Ca₃Pt₇Al₂ in C2/m | DFT (r2SCAN) | density of states within about 0.4 eV of the Fermi level: 0.409 states/eV per atom